In₃Ga₃AlSb₇ (space group Cm, monoclinic), neutral antisite indium on the gallium sublattice (InGa) (site 2 of 3), 42-atom cell by DFT-r2SCAN => average nearest-neighbor outward relaxation at the defect site 0.129 Å, max. displacement of host atoms 0.158 Å
Au₂Ag₅Al (space group Pbam, orthorhombic), neutral gold vacancy defect (VAu), 32-atom cell by DFT-r2SCAN => average nearest-neighbor outward relaxation at the defect site -0.037 Å, max. displacement of host atoms 0.189 Å
CsMg₄As₃ (space group P4/mmm, tetragonal), neutral cesium vacancy defect (VCs), 32-atom cell by DFT-r2SCAN => average nearest-neighbor outward relaxation at the defect site -0.001 Å, max. displacement of host atoms 0.084 Å
Fr₂Tl₃I₅ (space group C2/m, monoclinic), neutral thallium vacancy defect (VTl) (6-fold site), 30-atom cell by DFT-r2SCAN => average nearest-neighbor outward relaxation at the defect site 0.181 Å, max. displacement of host atoms 0.435 Å
Mg₃CdZn₄O₈ (space group P3m1, trigonal), neutral oxygen vacancy defect (VO) (site 6 of 8), 48-atom cell by DFT-r2SCAN => average nearest-neighbor outward relaxation at the defect site -0.084 Å, max. displacement of host atoms 0.420 Å
Ca₂Pt₂Pd₂P₃ (space group I4̄m2, tetragonal), neutral phosphorus vacancy defect (VP) (5-fold site), 36-atom cell by DFT-r2SCAN => average nearest-neighbor outward relaxation at the defect site 0.046 Å, max. displacement of host atoms 0.200 Å
ScHf₂Fe₉ (space group R3̄m, rhombohedral), neutral iron vacancy defect (VFe) (site 1 of 3), 36-atom cell by DFT-r2SCAN => average nearest-neighbor outward relaxation at the defect site -0.078 Å, max. displacement of host atoms 0.092 Å
Mg₃IrZn₈ (space group P3m1, trigonal), neutral antisite zinc on the magnesium sublattice (ZnMg) (next to 3 Ir, 1 Mg and 12 Zn), 36-atom cell by DFT-r2SCAN => average nearest-neighbor outward relaxation at the defect site -0.014 Å, max. displacement of host atoms 0.039 Å
Ti₉ZnIn₂ (space group P4/mmm, tetragonal), neutral titanium vacancy defect (VTi) (site 3 of 4), 24-atom cell by DFT-r2SCAN => average nearest-neighbor outward relaxation at the defect site 0.022 Å, max. displacement of host atoms 0.093 Å
Sn₃Ge₅Se₂Te₆ (space group Cm, monoclinic), neutral antisite selenium on the tin sublattice (SeSn) (site 1 of 3), 48-atom cell by DFT-r2SCAN => average nearest-neighbor outward relaxation at the defect site 0.069 Å, max. displacement of host atoms 0.246 Å
Cu₄BiP₁₀ (space group R3m, rhombohedral), neutral antisite bismuth on the copper sublattice (BiCu) (3-fold site), 30-atom cell by DFT-r2SCAN => average nearest-neighbor outward relaxation at the defect site 0.145 Å, max. displacement of host atoms 0.710 Å
Pt7Ni5 (space group P2/m), neutral Ni-on-Pt antisite (next to 7 Ni and 5 Pt), 24-atom cell by DFT-r2SCAN => average nearest-neighbor outward relaxation at the defect site -0.037 Å, max. displacement of host atoms 0.140 Å
Sc6Ga2O (space group Fm-3m), neutral Sc vacancy, 36-atom cell by DFT-r2SCAN => average nearest-neighbor outward relaxation at the defect site 0.071 Å, max. displacement of host atoms 0.165 Å
AgCuIn₄ (space group Cccm, orthorhombic), neutral antisite indium on the silver sublattice (InAg), 36-atom cell by DFT-r2SCAN => average nearest-neighbor outward relaxation at the defect site 0.087 Å, max. displacement of host atoms 0.125 Å
YbNiSb (space group F4̄3m, cubic), neutral ytterbium vacancy defect (VYb), 24-atom cell by DFT-PBEsol => average nearest-neighbor outward relaxation at the defect site -0.144 Å, max. displacement of host atoms 0.144 Å
Y₅Bi₄S (space group I4/m, tetragonal), neutral antisite sulfur on the bismuth sublattice (SBi), 30-atom cell by DFT-r2SCAN => average nearest-neighbor outward relaxation at the defect site -0.168 Å, max. displacement of host atoms 0.298 Å
Ca₂AlO₄ (space group I4/mmm, tetragonal), neutral oxygen vacancy defect (VO) (next to 2 Al), 35-atom cell by DFT-r2SCAN => average nearest-neighbor outward relaxation at the defect site 0.140 Å, max. displacement of host atoms 0.225 Å
VRuCoSi₃ (space group R3m, rhombohedral), neutral antisite ruthenium on the cobalt sublattice (Ru_Co), 24-atom cell by DFT-r2SCAN => average nearest-neighbor outward relaxation at the defect site 0.103 Å, max. displacement of host atoms 0.374 Å
Fe₁₅Co (space group Pm3̄m, cubic), neutral iron vacancy defect (VFe) (site 3 of 4), 32-atom cell by DFT-PBEsol => average nearest-neighbor outward relaxation at the defect site -0.064 Å, max. displacement of host atoms 0.064 Å
PtNi3Al4 (space group I4/mmm), neutral Al vacancy (next to 6 Al, 6 Ni and 2 Pt), 32-atom cell by DFT-r2SCAN => average nearest-neighbor outward relaxation at the defect site -0.021 Å, max. displacement of host atoms 0.087 Å
W₂TiVO₈ (space group Imm2, orthorhombic), neutral tungsten vacancy defect (Va_W) (site 1 of 2), 36-atom cell by DFT-r2SCAN => average nearest-neighbor outward relaxation at the defect site 0.148 Å, max. displacement of host atoms 0.380 Å
CdZn5S3Se3 (space group R3), neutral S vacancy (site 3 of 3), 24-atom cell by DFT-r2SCAN => average nearest-neighbor outward relaxation at the defect site -0.235 Å, max. displacement of host atoms 0.976 Å
Bi₃InS₆ (space group Cmc2₁, orthorhombic), neutral antisite bismuth on the indium sublattice (BiIn), 40-atom cell by DFT-r2SCAN => average nearest-neighbor outward relaxation at the defect site 0.162 Å, max. displacement of host atoms 0.483 Å
KGaSb₄ (space group Pnma, orthorhombic), neutral antimony vacancy defect (VSb) (site 3 of 4), 48-atom cell by DFT-r2SCAN => average nearest-neighbor outward relaxation at the defect site -0.313 Å, max. displacement of host atoms 0.659 Å
Ga₃Al₂PAs₄ (space group P1, triclinic), neutral antisite aluminum on the arsenic sublattice (AlAs) (site 4 of 4), 30-atom cell by DFT-r2SCAN => average nearest-neighbor outward relaxation at the defect site 0.021 Å, max. displacement of host atoms 0.044 Å
Ti₅Ru₄Al (space group P4/mmm, tetragonal), neutral antisite titanium on the aluminum sublattice (TiAl), 40-atom cell by DFT-r2SCAN => average nearest-neighbor outward relaxation at the defect site -0.006 Å, max. displacement of host atoms 0.033 Å
Fe₃PtPdNi₃ (space group P4mm, tetragonal), neutral antisite platinum on the palladium sublattice (PtPd), 32-atom cell by DFT-r2SCAN => average nearest-neighbor outward relaxation at the defect site 0.001 Å, max. displacement of host atoms 0.013 Å
ZrNi4Ga (space group F-43m), neutral Ni vacancy, 24-atom cell by DFT-r2SCAN => average nearest-neighbor outward relaxation at the defect site -0.098 Å, max. displacement of host atoms 0.170 Å
TiMnFe₄ (space group F4̄3m, cubic), neutral manganese vacancy defect (VMn), 24-atom cell by DFT-PBEsol (remark: doubtful) => average nearest-neighbor outward relaxation at the defect site -0.012 Å, max. displacement of host atoms 0.050 Å
In4Ga3PAs6 (space group P1), neutral In-on-Ga antisite (site 1 of 3), 28-atom cell by DFT-r2SCAN => average nearest-neighbor outward relaxation at the defect site 0.135 Å, max. displacement of host atoms 0.142 Å
Ta₃Mo₅ (space group P4/mmm, tetragonal), neutral tantalum vacancy defect (VTa) (site 2 of 2), 32-atom cell by DFT-r2SCAN => average nearest-neighbor outward relaxation at the defect site -0.052 Å, max. displacement of host atoms 0.052 Å
Sc₃Ru₂In₃ (space group P31m, trigonal), neutral antisite scandium on the indium sublattice (ScIn), 24-atom cell by DFT-r2SCAN => average nearest-neighbor outward relaxation at the defect site 0.006 Å, max. displacement of host atoms 0.294 Å